DFT results

According to harmonic transition-state theory on rev-vdW-DF2, CC(O)CC(C)O* → CC(O)CCO* + C* on Mo(321) (remark: this method missed its lab check on barriers) has a log10(k_f/s⁻¹) at 200 °C of 1.9, a log10(k_f/s⁻¹) at 300 °C of 3.9, a log10(k_f/s⁻¹) at 400 °C of 5.3 and a log10 of the reverse rate constant in s⁻¹ at 300 °C, per site at unit coverages of 2.6.
At the harmonic transition-state theory on RPBE//rev-vdW-DF2 level, the reaction CH3CH2OH* → CH2CH2OH* + H* on Rh(111) precovered with 6.0 Cl per nm² (1.01 nm² cell) shows a log10(k_f/s⁻¹) at 200 °C of -0.7, a log10(k_f/s⁻¹) at 300 °C of 1.4, a log10(k_f/s⁻¹) at 400 °C of 2.9 and a log10 of the reverse rate constant in s⁻¹ at 300 °C, per site at unit coverages of 9.5.
At the harmonic transition-state theory on rev-vdW-DF2 level, the elementary step BH₃* + * → BH₂* + H* on Ru(0001) (remark: this method missed its lab check on barriers) shows a log10(k_f/s⁻¹) at 200 °C of 11.0, a log10(k_f/s⁻¹) at 300 °C of 11.5, a log10(k_f/s⁻¹) at 400 °C of 11.8, a log10 of the reverse rate constant in s⁻¹ at 300 °C, per site at unit coverages of 11.4 and a log10 of the probability of reaction per surface impingement from the gas at 300 °C of 0.0.
According to harmonic transition-state theory on rev-vdW-DF2, the elementary step CH₃CHCH* + * → CH₃CCH* + H* on Ir(111) (remark: this method missed its lab check on barriers) has a log10(k_f/s⁻¹) at 200 °C of 10.8, a log10(k_f/s⁻¹) at 300 °C of 11.2, a log10(k_f/s⁻¹) at 400 °C of 11.5 and a log10 of the reverse rate constant in s⁻¹ at 300 °C, per site at unit coverages of 5.9.
According to harmonic transition-state theory on r2SCAN+rVV10//rev-vdW-DF2, splitting of chemisorbed SiBr₂Cl₂ into adsorbed SiBr₂Cl and a chlorine adatom on Si-terminated MoSi₂(112) with the tetragonal structure (remark: the same calculation in rev-vdW-DF2 missed its lab check on barriers) has a log10(k_f/s⁻¹) at 200 °C of 3.8, a log10(k_f/s⁻¹) at 300 °C of 5.5, a log10(k_f/s⁻¹) at 400 °C of 6.7, a log10 of the reverse rate constant in s⁻¹ at 300 °C, per site at unit coverages of -8.7 and a log10 of the probability of reaction per surface impingement from the gas at 300 °C of -7.3.
According to harmonic transition-state theory on rev-vdW-DF2, the reaction Si2Cl6* → SiCl2SiCl3* + Cl* on Si-terminated C49-TiSi2(021) (axes a < c < b) (remark: this method missed its lab check on barriers) has a log10(k_f/s⁻¹) at 200 °C of 8.0, a log10(k_f/s⁻¹) at 300 °C of 8.8, a log10(k_f/s⁻¹) at 400 °C of 9.3, a log10 of the reverse rate constant in s⁻¹ at 300 °C, per site at unit coverages of -1.7 and a log10 of the probability of reaction per surface impingement from the gas at 300 °C of -4.5.